DFT results

1. tetragonal RuIr5Ta2Si4 [#139]: rev-vdW-DF2 E_mix (ref. TaRu3Si2 and TaIr3Si2, both P4/mmm) -64.39 meV/atom